Computed values

r²SCAN predicts that WCr₂Al (space group No. 44) has a first-neighbor distance r(W–Cr) of 2.55 angstrom, a nearest-neighbour Cr–Cr distance of 2.57 angstrom and a first-neighbor distance r(Cr–Al) of 2.61 angstrom.

r2SCAN+rVV10 predicts that K2PdTeSe (space group Imm2) has a first-neighbor distance r(Pd–Se) of 2.52 angstrom, a first-neighbor distance r(Pd–Te) of 2.63 angstrom and a first-neighbor distance r(K–Se) of 3.39 angstrom.

r2SCAN+rVV10 gives K₂PdWS₄ (space group No. 70) a first-neighbor distance r(W–S) of 2.24 angstrom, a first-neighbor distance r(Pd–S) of 2.41 angstrom and a first-neighbor distance r(K–S) of 3.25 angstrom.

r²SCAN predicts that Ni₄AlSi₂ (space group No. 11) has a first-neighbor distance r(Ni–Si) of 2.27 angstrom and a first-neighbor distance r(Ni–Al) of 2.43 angstrom.

r²SCAN predicts that YbAg₃Al₂ (space group No. 65) has a nearest-neighbour Al–Al distance of 2.68 angstrom, a first-neighbor distance r(Ag–Al) of 2.71 angstrom and a first-neighbor distance r(Yb–Ag) of 3.08 angstrom.

r²SCAN gives SrPb2NpO6 (space group R3) a first-neighbor distance r(Np–O) of 2.07 angstrom, a first-neighbor distance r(Sr–O) of 2.43 angstrom and a first-neighbor distance r(Pb–O) of 2.53 angstrom.

r²SCAN gives Ca₃MgNi₁₄ (space group No. 160) a nearest-neighbour Ni–Ni distance of 2.39 angstrom, a first-neighbor distance r(Mg–Ni) of 2.78 angstrom and a first-neighbor distance r(Ca–Ni) of 2.82 angstrom.

r2SCAN+rVV10 predicts that EuY₂Se₄ (space group No. 62) has a first-neighbor distance r(Y–Se) of 2.79 angstrom and a first-neighbor distance r(Eu–Se) of 3.14 angstrom.

r²SCAN predicts that Hf₃GeN (space group No. 63) has a first-neighbor distance r(Hf–N) of 2.22 angstrom and a first-neighbor distance r(Hf–Ge) of 2.70 angstrom.

r2SCAN+rVV10 gives ZrTeSe₂ (space group No. 11) a first-neighbor distance r(Te–Se) of 2.57 angstrom and a first-neighbor distance r(Zr–Se) of 2.74 angstrom.

r²SCAN gives Ca₂Ag₁₅In₂ (space group No. 166) a nearest-neighbour Ag–Ag distance of 2.77 angstrom, a nearest-neighbour In–In distance of 2.92 angstrom and a first-neighbor distance r(Ca–Ag) of 3.34 angstrom.

r²SCAN predicts that RhCu₂Au (space group No. 123) has a first-neighbor distance r(Rh–Cu) of 2.59 angstrom and a first-neighbor distance r(Cu–Au) of 2.71 angstrom.